Q: What does r2SCAN+rVV10 give for As1 Li2 Na1 (Fm-3m)?
A: The magnetic moment per atom is 0.00 μB/atom.

Task: estimate the r2SCAN+rVV10 result for Ac2 S4 Se1 Zr1 (Pmc2_1).
Answer: formation energy per atom -2.27 eV per atom

Q: What does DFT-HSE06 give for Ag2 I6 Te1 (Fdd2)?
A: The calculated minimum direct band gap is 2.20 eV.

Task: estimate the DFT-r2SCAN result for I3 Rb1 Ru1 (P6_3/mmc).
Answer: formation energy per atom -0.67 eV per atom

Q: What does DFT-PBE give for LiCaYMg (F-43m)?
A: The volume is 28.7 A^3/atom.

Task: estimate the r2SCAN+rVV10 result for Cd3 Sb2 (P-1).
Answer: shear modulus of elasticity 16 GPa and Young's modulus 41 GPa

Task: estimate the DFT-r2SCAN result for C1 Fe6 N1 (P312).
Answer: volume 10.2 A^3/atom

Q: What does r2SCAN+U give for Fe1 O2 Rb1 (P2_12_12_1)?
A: The magnetic moment per atom is 0.00 μB/atom.

Q: What does DFT-r2SCAN give for H7 Na1 Rh2 (I4/mmm)?
A: The volume is 8.6 A^3/atom.

Q: What does DFT-r2SCAN give for O2 Ta1 (P2_1/c)?
A: The magnetic moment per atom is 0.00 μB/atom.

Q: What does PBE+U give for La2CoO4 (I4/mmm)?
A: The mass density is 6.41 g/cm^3.

Task: estimate the DFT-r2SCAN result for Co2 Lu1 Sc1 Si4 (Amm2).
Answer: calculated energy band gap 0.00 eV

Q: What does rev-vdW-DF2 give for Br3 Cs1 Ga1 (Fm-3m)?
A: The magnetic moment per atom is 0.00 μB/atom.

Q: What does r2SCAN+rVV10 give for Pt3 Rh1 Te5 (P-3m1)?
A: The mass density is 10.51 g/cm^3, the E_compound − E_competing phases is 16 meV/atom, the E_coh is 4.47 eV per atom and the electronic DOS g(E_F) is 0.53 per eV per atom.

Task: estimate the DFT-HSE06 result for Cr1 S1 (I4/m).
Answer: calculated minimum direct band gap 0.53 eV

Q: What does r2SCAN+rVV10 give for As7 K3 (P6_3)?
A: The mass density is 3.21 g/cm^3 and the E_coh is 2.83 eV per atom.

Task: estimate the r2SCAN+rVV10 result for Cu1 K1 S3 Th1 (Cmcm).
Answer: mass density 4.88 g/cm^3, E_compound − E_competing phases -19 meV/atom and E_coh 5.12 eV per atom

Q: What does DFT-r2SCAN give for Ni2 Sb1 Zn1 (Fm-3m)?
A: The formation energy per atom is -0.08 eV per atom.

Task: estimate the DFT-r2SCAN result for Ca1 Cl2 O8 (I-4).
Answer: magnetic moment per atom 0.00 μB/atom

Q: What does r2SCAN+U+rVV10 give for Cl6 Nb1 Ti2 (P-31m)?
A: The formation energy per atom is -1.64 eV per atom.

Task: estimate the r2SCAN+rVV10 result for SrSiAs2 (I-42d).
Answer: formation energy per atom -0.76 eV per atom

Task: estimate the DFT-r2SCAN result for Ca1 Fe3 O12 Tc4 (Im-3).
Answer: mass density 6.05 g/cm^3, E_compound − E_competing phases 105 meV/atom and E_coh 5.46 eV per atom

Q: What does DFT-HSE06 give for Cl1 Re3 Te4 (P-1)?
A: The calculated minimum direct band gap is 1.27 eV.

Task: estimate the DFT-r2SCAN result for Ac1 Ge2 Ru2 (I4/mmm).
Answer: electronic DOS g(E_F) 0.325 per eV per atom

Task: estimate the r2SCAN+U result for Ca1 Co1 F4 (C2/c).
Answer: volume 12.4 A^3/atom

Task: estimate the DFT-r2SCAN result for BaSrZn2Sn2 (P-6m2).
Answer: magnetic moment per atom 0.00 μB/atom

Q: What does DFT-PBE give for cubic U3Si?
A: The mass density is 15.95 g/cm^3, the E_compound − E_competing phases is 23 meV/atom, the E_coh is 6.07 eV per atom and the electronic DOS g(E_F) is 2.06 per eV per atom.
As measured, U3Si (I4/mcm) has a density of 15.6 g/cm³.

Task: estimate the DFT-r2SCAN result for B2 Ba2 Ca1 O6 (C2/m).
Answer: calculated energy band gap 4.81 eV

Q: What does DFT-PBE give for B6 Gd1 Ta1 W1 (P6mm)?
A: The mass density is 10.94 g/cm^3, the E_compound − E_competing phases is 96 meV/atom, the E_coh is 6.92 eV per atom and the electronic DOS g(E_F) is 0.30 per eV per atom.

Task: estimate the DFT-r2SCAN result for YBiTe3 (R-3m).
Answer: formation energy per atom -0.95 eV per atom

Q: What does DFT-r2SCAN give for Ca3 Ge3 La2 (Cmcm)?
A: The formation energy per atom is -0.81 eV per atom.

Q: What does DFT-PBE give for NbSb2 (C2/m)?
A: The mass density is 8.07 g/cm^3, the E_compound − E_competing phases is -85 meV/atom, the E_coh is 4.39 eV per atom and the electronic DOS g(E_F) is 0.15 per eV per atom.
When it is measured, the density is 8.22 g/cm³ (monoclinic).